We ran GGA-PBEsol on Cu7IrAl8O16 [#10] (far configuration) (remark: doubtful: the moment doesn't fit the electron count, so bands are partly filled on this k-mesh) and found that its net spin magnetisation per cell is 1.335 Bohr magnetons and its largest local magnetic moment (spin contribution) is 0.379 Bohr magnetons.
We ran HSE on neutral lanthanum on the indium site in CaLaRh4In2 [#187] (32-atom supercell) and found that its density of states within about 0.4 eV of the Fermi energy is 0.416 states/eV per atom.
We ran GGA-PBEsol on a (001)-oriented film of Mn4Al3 (film thickness ~10 Å, {100}-oriented with respect to the parent cubic axes, Cd in place of the outermost Al) and found that its density of states within about 0.2 eV of the Fermi energy is 0.723 states/eV per atom, its spin polarisation near the Fermi level is 20.43 % and its largest local magnetic moment (spin contribution) is 0.710 Bohr magnetons.
We ran r²SCAN on a (0001)-oriented film of Rh (thickness ≈ 13 Å, Ni substituted for the outermost Rh) (remark: doubtful) and found that its work function is 4.5 eV.
When CdIrAlSn [#36] is calculated with PET-MAD-S 1.6 (machine-learned potential), the formation energy from the elements is -0.3 eV atom⁻¹.
When FePd4Ni7 [#10] is calculated with r²SCAN, the mean atomic volume is 12 A^3/atom.
When the GaAlPAs(11-20) surface [#156] (7.8 Å thick layer) is calculated with MS2, the valence band maximum below the vacuum level is 5.7 eV.
When the IrSiTe(001) surface [#14] (11.6 Å thick layer) is calculated with WC (remark: doubtful: it includes the strain energy of another functional's geometry), the specific surface energy is 1.3 J m⁻².
We ran HSE on a neutral Ru vacancy in RuFeIr4 [Pmmm] (36-atom cell, from the pure elements) (remark: doubtful: it includes the strain energy of another functional's geometry) and found that its ΔEf is 2.5 eV.
When Ta2CrB2 [#127] is calculated with r2SCAN+rVV10, the density of states within about 0.4 eV of the Fermi energy is 0.263 states/eV per atom.
We ran r²SCAN on tantalum at the zirconium position in MgZrIrAl [#216] (1 out of 8) (remark: doubtful: the moment doesn't fit the electron count, so bands are partly filled on this k-mesh) and found that its net spin magnetisation per cell is 0.778 Bohr magnetons and its largest local magnetic moment (spin contribution) is 0.058 Bohr magnetons.
We ran HSE on the ordered Ba0.5Sr0.25Ca0.25(110) surface [#216] (16.6 Å thick layer) (remark: doubtful) and found that its density of states within about 0.2 eV of the Fermi energy is 1.247 states/eV per atom.
We ran HISS on the (11-20) surface of NaMgCuF6 [P312] (5.1 Å film) (remark: doubtful: the run may have ended in a false, metastable or unconverged electronic or spin state) and found that its valence band maximum below the vacuum level is 10.5 eV.
When silver at the gold position (site 4 of 4) in Au9CuIn2 [#123] (1 out of 18) is calculated with HSE, the substitution energy is 0.0 eV.
We ran HSE on iridium at the copper position in stannite-type Cu2ZnGeTe4 (1 out of 8) (remark: doubtful: it includes the strain energy of another functional's geometry) and found that its substitution energy is 2.1 eV.
When Co4Pd3 [#71] is calculated with MEAM (force field) (remark: doubtful: it relaxed to a cell whose proportions differ from the given one's by over 8%), the compression modulus is 224 GPa.
When Rb3K2CuP2 [R-3m] is calculated with r2SCAN+D4+SOC (remark: doubtful), the reciprocal of the direction-averaged inverse hole effective mass is 1.562 m_0.
We ran GGA-PBEsol on an isolated sheet of Ga6Te4SeS (remark: doubtful) and found that its valence band maximum below the vacuum level is 5.3 eV.
When the (010) surface of In2Au2Sn [P21/m] (9.4 Å film) is calculated with r2SCAN+SOC (remark: doubtful: it includes the strain energy of another functional's geometry), the specific surface energy is 0.7 J m⁻².
When Ba2Ru7O18 [#2] is calculated with HSE12s, the density of states within about 0.4 eV of the Fermi energy is 0.319 states/eV per atom.
When CaZnCdTeO6 [#146] is calculated with PBEsol+D3(BJ), the electron effective mass is 0.29 m_0.
When the (101) surface of SrCo2Sb2 [I4/mmm] (4.0 Å film) is calculated with HSE, the density of states within about 0.2 eV of the Fermi energy is 0.108 states/eV per atom, the spin polarisation near the Fermi level is 96.59 % and the largest local magnetic moment (spin contribution) is 2.047 Bohr magnetons.
We ran r²SCAN on the Mg2LaY2(001) surface [#63] (5.5 Å thick layer) and found that its specific surface energy is 0.9 J m⁻².
We ran PET-OMat-S (machine-learned potential) on cadmium at the gold position in TiAu2 [#139] (1 out of 18) and found that its substitution energy is 1.0 eV.
When copper at the palladium position in YPt5Pd2 [#55] (1 out of 8) is calculated with HISS, the density of states within about 0.4 eV of the Fermi energy is 0.515 states/eV per atom.
When a neutral Sn vacancy (next to 6 S) in a sheet of TaSn3S6Se2 (36-atom cell) is calculated with HSE (remark: doubtful), the work function is 6.6 eV.
We ran GGA-PBEsol on the Rh3Sn4(10-11) surface [#166] (10.5 Å thick layer) and found that its work function is 4.3 eV.
We ran HSE on a neutral Ge-on-C antisite (site 1 of 3) in Ge8Si5C3 [Cm] (48-atom cell) and found that its density of states within about 0.4 eV of the Fermi energy is 0.045 states/eV per atom.
When the Y3Ir2AgIn3(10-10) surface [#189] (13.1 Å thick layer) is calculated with r²SCAN (remark: doubtful), the density of states within about 0.2 eV of the Fermi energy is 0.541 states/eV per atom.
When the (100) surface of V7Cr [I4/mmm] (6.2 Å film) is calculated with GGA-PBEsol, the specific surface energy is 2.8 J m⁻².
When the Sc3Pt2Sn3(10-10) surface [#189] (12.8 Å thick layer) is calculated with GGA-PBEsol, the specific surface energy is 1.5 J m⁻².
When the TiMo(010) surface [#59] (4.7 Å thick layer) is calculated with GGA-PBEsol, the work function is 3.7 eV.